Computed values

Pt3Rh4Zn (space group No. 12)
functional: r2SCAN meta-GGA
formation enthalpy: -0.12 eV/atom

ZrTi3Ru2 (space group P4/mmm)
functional: r2SCAN meta-GGA
formation enthalpy: -0.53 eV/atom

barium diselenide (space group No. 8)
functional: r²SCAN+rVV10
formation enthalpy: -1.50 eV/atom

WFe2Ni2 (space group C2/m)
functional: r2SCAN meta-GGA
formation enthalpy: 0.08 eV/atom

CCuNa2O7S (space group No. 11)
functional: r²SCAN+U
formation enthalpy: -1.69 eV/atom

Al2SnZn2 (space group No. 139)
functional: r2SCAN meta-GGA
formation enthalpy: 0.14 eV/atom

HgNp3O12Tl2 (space group No. 12)
functional: r2SCAN meta-GGA
formation enthalpy: -2.18 eV/atom

BiFeLa3 (space group No. 160)
functional: r²SCAN+rVV10
formation enthalpy: -0.42 eV/atom

zirconyl fluoride (space group No. 52)
functional: r2SCAN meta-GGA
formation enthalpy: -3.81 eV/atom

IrNb4Se10 (space group No. 2)
functional: r²SCAN+rVV10
formation enthalpy: -0.84 eV/atom

AlCa2O6Ti (space group No. 14)
functional: r2SCAN meta-GGA
formation enthalpy: -3.14 eV/atom

La3Pb13Rh4 (space group No. 223)
functional: r2SCAN meta-GGA
formation enthalpy: -0.44 eV/atom

LaNaO6Se2 (space group No. 14)
functional: r2SCAN meta-GGA
formation enthalpy: -1.91 eV/atom

MnNbPt2 (space group No. 123)
functional: r2SCAN meta-GGA
formation enthalpy: -0.62 eV/atom

RbCu2TaSe4 (space group Ama2)
functional: r²SCAN+rVV10
formation enthalpy: -0.85 eV/atom

Al7Cu2Mg3 (space group No. 166)
functional: r2SCAN meta-GGA
formation enthalpy: -0.05 eV/atom